PtAu3 (P-6m2), (11-20) surface, 5.6 Å film by r2SCAN meta-GGA => calculated band gap 0.0 eV